DFT results

a mean-field microkinetic model on rev-vdW-DF2 (worse than guessing on published processes) gives thermal ALD of Ir on Ir(111) using Ir(acac)(CO)₂ and (CH₃)₃CNH₂ (doses: 10 Pa for 2 s then 100 Pa for 10 s, with 5 s purges, acac: acetylacetonate) (remark: this model missed its lab check; the model has no sink for the precursor's carbon, so any that stays limits growth; unlimited, CVD-like growth from an endless supply of gas, with solid C favoured) a net growth per cycle (GPC) of Ir at 400 °C of 1.1 atoms/nm².